DFT results

[PBEsol] rhombohedral In5P4Sb [R3m, No. 160], (11-20) plane strained biaxially by -2%: energy relative to the unstrained structure = 7.198 meV/atom, average in-plane stress (tensile positive) = -2.226 GPa